compound	symmetry	system	functional	remark	result
ZrTi2CuCd2	No. 139	fixed ZrTi2CuIn2 cell	HISS	-	average DOS within approximately ±0.4 eV of the Fermi level 0.432 states/eV per atom; spin polarization around the Fermi energy 5.68 %; highest spin moment of any atom 1.487 Bohr magnetons
NaAlPH	No. 186	external pressure of 7.5 GPa	r2SCAN meta-GGA	without LO-TO splitting	highest optical phonon frequency at Γ 1794 cm-1
ordered BaPdTe0.75Se0.25	No. 44	(010)-plane biaxial strain: +3%, cell clamped out of plane	HSE06 hybrid DFT	-	calculated VBM–CBM gap 0.48 eV
KHBr2	No. 140	-	PET-MAD-S 1.6 (machine-learned potential)	-	E_f -1.24 eV/atom
La2InGe	No. 123	-	DFT (PBEsol)	-	single-crystal elastic constant C33 84.77 GPa; single-crystal elastic constant C44 29.39 GPa; Hill-averaged Poisson ratio 0.290; longitudinal wave velocity of the polycrystalline aggregate 3.753 km s⁻¹; transverse sound velocity v_t of the polycrystalline aggregate 2.041 km s⁻¹; elastic Debye temperature θ_D 226.0 K
Ir2CuPt	No. 225	-	MS0	-	E_f 0.34 eV/atom
Mg2YFe2	No. 139	-	r2SCAN+rVV10	-	volume 19.6 Å³ per atom
La2CoIrGe2	No. 115	-	r2SCAN+rVV10	-	calculated VBM–CBM gap 0.00 eV